{"compound": "Fe6AlGe", "space_group": "Cmmm", "method": "r²SCAN", "Fermi-level DOS projected onto Fe 3d orbitals (per eV per Fe atom)": 0.37, "Fermi-level DOS projected onto Al 3p orbitals (per eV per Al atom)": 0.23, "Fermi-level DOS projected onto Ge 4s orbitals (per eV per Ge atom)": 0.020, "Fermi-level DOS projected onto Ge 4p orbitals (per eV per Ge atom)": 0.39}
{"compound": "NiPd3As8", "space_group": "R-3", "method": "r²SCAN", "Fermi-level DOS projected onto Ni 3d orbitals (per eV per Ni atom)": 0.20, "Fermi-level DOS projected onto Pd 4d orbitals (per eV per Pd atom)": 0.068, "Fermi-level DOS projected onto As 4s orbitals (per eV per As atom)": 0.018, "Fermi-level DOS projected onto As 4p orbitals (per eV per As atom)": 0.18}